| Formula | System | Theory | Remark | Result |
|---|---|---|---|---|
| α-cristobalite SiO$_{2}$(101) surface with 4.9 single silanol groups per nm² | C atom (in C6H14NSi; bonded to 3 H and Si; one of 2 alike) of the adsorbed product of the step O-H* + SiMe3(NC4H8) → O-SiMe2(NC4H8)* + CH4, adsorbate coverage of 0.61 per nm² | PBEsol ΔSCF on r2SCAN+rVV10 geometries | its lab check passed, but had no case like this; the product may have lower forms | C 1s XPS binding energy referred to the vacuum level of the surface before adsorption and calibrated to a single measured peak 289.94 eV |
| bare amorphous InGaZnO4 | C atom (bonded to H and 2 C) of intact adsorbed hexafluoroacetylacetone (enol), coverage 0.86 per nm² | HSE06 ΔSCF on r2SCAN+rVV10 geometries | its lab check passed, but had no case like this; one small patch, and a learned potential made the glass; at best metastable, as a reacted form is lower; a bond of the surface opens | C 1s XPS binding energy referred to the vacuum level of the surface before adsorption and calibrated to a single measured peak 290.64 eV |
| bare Ru(0001) | C atom (bonded to 2 H, and to 3 Ru of the surface) of intact adsorbed CH2, coverage 0.99 per nm² | RPBE ΔSCF on r2SCAN+rVV10 geometries | - | Fermi-referenced C 1s XPS binding energy calibrated to a single measured peak 283.60 eV |
| amorphous Al2O3 with 7.2 OH per nm² | C atom (bonded to 2 O and C) of intact adsorbed EtCOOH, coverage 0.90 per nm² | r2SCAN ΔSCF on r2SCAN+rVV10 geometries | one small patch, and a learned potential made the glass; the surface is metastable, as it has a lower form; less sure, as electrons probably drifted into a level that the hole pulls down | C 1s XPS binding energy referred to the vacuum level of the surface before adsorption and calibrated to a single measured peak 294.98 eV |
| hydroxylated m-HfO$_{2}$($\bar{1}$11) slab with 2.3 singly coordinated and 2.3 bridge-bonded OH groups per nm² of surface | C atom (in C7H9Ru; bonded to 2 H and 2 C) of the adsorbed product of the step O-H* + Ru(EtCp)(dmpd) → O-Ru(EtCp)* + Hdmpd (dmpd = 2,4-dimethylpentadienyl), adsorbate coverage of 0.76 per nm² | HSE06 ΔSCF on r2SCAN+rVV10 geometries | its lab check passed, but had no case like this; the product may have lower forms | C 1s XPS binding energy referred to the vacuum level of the surface before adsorption and calibrated to a single measured peak 290.33 eV |